{"compound": "HfZrS4", "system": "2D form, +3% in-plane uniaxial strain perpendicular to the shortest lattice vector", "method": "PBE0@PBE", "electron affinity [eV]": 4.4}
{"compound": "HfS2", "system": "2D form", "method": "MS2", "electron affinity [eV]": 5.1}
{"compound": "Sb2Se2Te", "system": "sheet, +2.25% uniaxial strain in its plane, at right angles to a shortest lattice vector, other dimensions held", "method": "DFT (PBE)", "electron affinity [eV]": 4.9}
{"compound": "BiCl3", "system": "2D form, biaxial strain ε_∥ = +2.4%", "method": "DFT (PBE)", "electron affinity [eV]": 4.1}
{"compound": "InS", "system": "sheet", "method": "HSE06@PBE", "electron affinity [eV]": 4.4}
{"compound": "HfSSe", "system": "2D form", "method": "DFT (PBEsol)", "electron affinity [eV]": 5.0}
{"compound": "YOCl", "system": "2D form", "method": "HSE06@PBE", "electron affinity [eV]": 1.7}
{"compound": "MoTe2", "system": "2D form", "method": "DFT-LDA", "electron affinity [eV]": 3.9}
{"compound": "SnScSbTe4", "system": "2D form", "method": "DFT-LDA", "remark": "doubtful", "electron affinity [eV]": 4.0}
{"compound": "SnSe", "system": "2D form, biaxial strain ε_∥ = +2%", "method": "HSE06@PBE", "electron affinity [eV]": 3.4}
{"compound": "WMoO6", "system": "2D form, biaxial strain ε_∥ = -2%", "method": "DFT (PBE)", "remark": "doubtful", "electron affinity [eV]": 8.5}
{"compound": "SnO", "system": "sheet", "method": "MS2", "electron affinity [eV]": 2.6}
{"compound": "AlOCl", "system": "2D form", "method": "DFT (PBEsol)", "electron affinity [eV]": 2.0}
{"compound": "Sn3PbO4", "system": "sheet, +1.6% uniaxial strain in its plane, at right angles to a shortest lattice vector, other dimensions held", "method": "rSCAN", "remark": "doubtful", "electron affinity [eV]": 2.7}
{"compound": "GeS", "system": "sheet", "method": "DFT (PBEsol)", "electron affinity [eV]": 3.3}
{"compound": "SnPtS4", "system": "2D form, uniaxial strain of +2% parallel to the shortest primitive vector", "method": "r2SCAN meta-GGA", "electron affinity [eV]": 5.0}